Calculated properties

According to MACE-MPA-0 (machine-learned potential), Fe3PbSb2 (P-6m2) has a formation enthalpy of 0.18 eV per atom. According to HSE06 hybrid DFT, KAuSe (Cmcm) has a formation enthalpy of -0.82 eV per atom. When PbI2 (P-3m1) is measured, the formation enthalpy is -175.48 kJ/mol (298 K). According to HSE06 hybrid DFT, 6R-lead iodide (remark: doubtful: it includes the strain energy of another functional's geometry) has a formation enthalpy of -0.81 eV per atom. At the RPA@r²SCAN level, rhombohedral Ti2Fe3P2 (R3m) shows a formation enthalpy of -0.61 eV per atom.